α-quartz SiO2 (space group P3221), S on O's site next to Zr on Si's site, charge -1, spin 1/2, about C1 symmetry, nucleus: Si with 3 O at 1.63 Å and 1 S at 2.02 Å, 3.37 Å from the atom with the most spin / r²SCAN on HSE06 geometries / Voronoi spin population of the atom: 0.054 electrons
Ag at the Σ5 (210)/[001] symmetric tilt GB in body-centred cubic W, on the W site under the strongest compression, 1 solute/0.90 nm² / r2SCAN (remark: this method missed its lab check) / energy change on moving the solute from a substitutional site in bulk W to the segregation site: -0.77 eV
gaseous MnCp(CO)(N2), name: carbonyl(cyclopentadienyl)(dinitrogen)manganese / G0W0@ωB97X-D3(BJ)//ωB97X-D3(BJ) (remark: not checked against measurements; a ground state's spin is unsure) / BE of occupied level 19 (levels counted from the highest, degeneracies grouped): 18.0 eV / BE of occupied level 20 (levels counted from the highest, degeneracies grouped): 18.1 eV / BE of occupied level 21 (levels counted from the highest, degeneracies grouped): 18.1 eV / BE of occupied level 22 (levels counted from the highest, degeneracies grouped): 19.8 eV / BE of occupied level 23 (levels counted from the highest, degeneracies grouped): 22.6 eV / BE of occupied level 24 (levels counted from the highest, degeneracies grouped): 27.1 eV
clean m-HfO2(-111), I atom (bonded to Hf, and to Hf of the surface; I-Hf 2.93 Å, I-surface Hf 3.18 Å) of intact adsorbed HfI4, at a coverage of 0.76/nm² / r²SCAN ΔSCF on r²SCAN+rVV10 geometries (remark: its lab check passed, but had no case like this) / binding energy E_b of the iodine 3d5/2 level with respect to the vacuum level of the surface without adsorbates (calibrated to one measured line): 624.19 eV
OH-terminated m-ZrO2(-111) (4.5 bridging OH nm⁻²), surface O atom (bonded to Zr, and to Hf of the adsorbate; 0.7 Å above the adsorbate-free surface's top heavy atom; one of 2 alike) beside the adsorbed product of the step O-H* + O-HfCl3* → (O)2HfCl2* + HCl (earlier: HfCl4 binds at O-H and loses Cl as HCl), at a coverage of 0.75/nm² / r²SCAN on r²SCAN+rVV10 geometries (remark: the product may have lower forms) / ground-state Bader charge of O: -1.19 e / QTAIM charge of O in the presence of the core hole, including the hole's charge: -0.73 e / initial-state O 1s CLS range over like atoms (max − min): 0.29 eV
Mo (space group Im-3m), cleavage through a sheet of Cu on Mo sites in the (100) plane, 2.52 Cu per nm² or 1 per 4 primitive cells of the plane, neutral cell, cut between atomic planes 1.58 Å apart / r2SCAN (remark: r2SCAN probably overstates the clean faces' magnetism) / unrelaxed W_sep at large separation: 6.696 J m⁻²
θ-alumina, v(O)-Mg(Al) associate, ground-state structure at each charge state q / HSE06 (remark: not checked against measurements) / minimum principal component of the elastic dipole tensor, charge state -1, Fermi level at the valence band maximum (positive for expansion): 1.2 eV / intermediate principal value of the force dipole tensor (elastic dipole, positive for dilation of the crystal) in the -1 charge state, E_F at the valence band top: 4.1 eV / highest principal component of the elastic dipole tensor, P_max (charge state -1, Fermi level at the valence band maximum, positive for expansion of the host): 4.4 eV
SiI2 adsorbed on Si-terminated HfSi(210) (axes b < c < a) / detailed balance with unit sticking on RPBE//rev-vdW-DF2 (remark: the same calculation in rev-vdW-DF2 missed its lab check on binding energies) / log10 k_des (s⁻¹) at 200 °C: -4.9 / log10 k_des (s⁻¹) at 300 °C: -1.1 / log10 k_des (s⁻¹) at 400 °C: 1.5
pristine Pt(111), ordered monolayer of the carboxylic acid C11H5F17O2 (R-COOH → RCOO* + ½ H2, R = 1H,1H,2H,2H-perfluorodecyl), coverage 3.75 molecules nm⁻², 1 per surface cell / rev-vdW-DF2 (remark: this kind of calculation missed its lab check; such tilts were far too large) / cant angle of the chains from the surface normal: 32 deg
non-crystalline Ga-Zn oxide of metal composition Ga:Zn = 2:1, O atom (bonded to 1 Ga and 2 Zn; 3.33 Å from the defect) at an O vacancy (charge 0; the missing O was bonded to 2 Ga and 1 Zn; nearest metals Ga at 1.4 Å, Ga at 1.7 Å, Zn at 2.1 Å, Ga at 3.5 Å and Ga at 3.8 Å) / r2SCAN (remark: not checked against measurements; a learned potential made the glass; with the core hole its sign may differ) / initial-state chemical shift of the O 1s binding energy from its mean in the defect-free film: -0.22 eV / ΔE_B(O 1s, initial state) with respect to the same site in the defect-free cell: 0.03 eV
interstitial O near the interface of amorphous HfO2 on amorphous InGa3Zn2O8, 3.4 Å into the amorphous HfO2 from interface 2, bonded to 2 Hf + 1 O at charge +2, bonded to 3 Hf at charge -2 / HSE06 (remark: one site in one model; a metastable level; includes a wider rearrangement of the stack; not converged with the cell's size; this method missed its lab check; includes rebonding) / charge transition level above the a-InGa3Zn2O8 VBM for +1 → 0, at the fixed geometry of the initial charge state: 3.31 eV / E_relax after vertical transition (+1 → 0): 1.77 eV / mass-weighted displacement ΔQ between charge states +1 and 0: 22.7 amu^½ Å
thermal ALD of TiSi2 on Si-terminated C49-TiSi2(021) (axes a < c < b) from Ti(CH3)2Cp2, then SiH2I2, doses: 10 Pa for 2 s then 100 Pa for 10 s, with 5 s purges / a mean-field microkinetic model on optB88-vdW//rev-vdW-DF2 (worse than guessing on published processes) (remark: this model missed its lab check; the model has no sink for the precursor's carbon, so any that stays limits growth; some by-products' volatility is assumed; no growth of TiSi2, with solid C favoured; that may be false, as this functional puts deposition too far uphill) / net GPC (Si, 100 °C): 0.00 atoms/nm² / net GPC (Ti, 100 °C): 0.00 atoms/nm² / net GPC (Si, 200 °C): 0.00 atoms/nm² / net GPC (Ti, 200 °C): 0.00 atoms/nm² / net GPC (Si, 300 °C): 0.00 atoms/nm² / net GPC (Ti, 300 °C): 0.00 atoms/nm²
bare Ir(111) surface, band of the C-H stretch of CH3 bonded to N (the lower in wavenumber of 2 such; 2 modes per cell) at the reacting site before the step SiMe3* → SiMe2* + Me* (earlier: SiMe3(NMe2) dissociates at its bond to NMe2), 1.0 nm² supercell / r²SCAN+rVV10 / mean length of the bonds involved in the stretch: 1.105 Å / Cartesian interatomic force constant along the bond: 25.7 eV/Å²
non-crystalline In-Ga oxide of metal composition In:Ga = 1:5, Ga atom (bonded to 5 O; 2.50 Å from the defect) at interstitial H (charge +1; as a hydroxyl; nearest metals Ga at 2.5 Å, Ga at 2.6 Å, In at 2.7 Å, Ga at 3.2 Å and Ga at 3.4 Å) / r2SCAN (remark: not checked against measurements; a learned potential made the glass; includes a lasting rearrangement of the glass; without the cell's charged background, about 0.2 eV higher per unit of positive charge; with the core hole its sign may differ) / initial-state chemical shift of the Ga 1s binding energy from its mean in the defect-free film: -0.27 eV / ΔE_B(Ga 1s, initial state) with respect to the same site in the defect-free cell: -0.21 eV
interstitial N atom in the subsurface layers of the Ni/Si-terminated NiSi(010) slab, axes b < a < c, weakest-bound N of an adlayer of 10.4 atoms/nm² (6 per cell) moved below the surface to its most stable site 2.15 to 4.3 Å deep, other N atoms left on the surface / BEEF-vdW on rescaled rev-vdW-DF2 geometries (remark: the same calculation in rev-vdW-DF2 missed its lab check on pure metals) / energy relative to the adsorbed state N*: 1.62 eV
atomic Cl adsorbed on Ru/Si-terminated CsCl-type RuSi(110) precovered with 14.4 F per nm², 0.97 nm² cell / RPBE//rev-vdW-DF2 (remark: the same calculation in rev-vdW-DF2 missed its lab check on clean surfaces; the surface itself rearranges; the layer rearranges into a lower form than its reference; an adsorbed state may be short-lived; the layer has a lower arrangement that the search missed; the search may have missed a lower arrangement of the layer; may include a further rebuilding of the surface; the layer is metastable) / E_ad (negative = bound): -1.14 eV